Compound; Symmetry; Case; Theory; Result
Z phase (CrTaN); -; (001) biaxial strain, ε = -0.75%; AM05; "mean density of states in a window of roughly ±0.2 eV centred on E_F 0.342 states/eV per atom; E(ε) − E(0) 3.159 meV per atom; average in-plane stress (tensile positive) -6.436 GPa"
Ir7Ga; Fm-3m; -; OFR2; mean density of states in a window of roughly ±0.2 eV centred on E_F 0.807 states/eV per atom
orthorhombic W₂SiGe; Pmmm; -; BEEF-vdW; "mean density of states in a window of roughly ±0.2 eV centred on E_F 0.692 states/eV per atom; ⟨v_F⟩ 6.310 10⁵ m/s; unscreened plasma energy averaged over polarisation directions 7.919 eV; (ρλ)_avg over directions 6.001 10⁻¹⁶ Ω m²"
tetragonal Al₃Ir₂Rh; P4/mmm; -; DFT-LDA; mean density of states in a window of roughly ±0.2 eV centred on E_F 0.227 states/eV per atom